Calculated properties

Compound; Symmetry; Method; Im ε_inter at ħω = 3 eV; Im ε_inter at ħω = 5 eV
intermetallic NiPt3; Imm2; r²SCAN; 13; 5.4